formula	symmetry	system	theory	remark	Sharvin conductance per unit width [G₀/nm]	ballistic Landauer conductance per cross-sectional area G/A [×10¹⁵ S/m²]	ratio of ballistic conductance per cross-sectional area to that of the bulk	conductivity normalised by its bulk value at the same constant τ
TaN	Fm-3m	free-standing 2.92 nm thick (111) film, 23 atomic layers, both faces Ta-terminated, 300 K, current along [1-21]	PBEsol + non-self-consistent spin-orbit coupling on rescaled r2SCAN geometries	not checked against measurements	32.1	0.857	0.540	0.364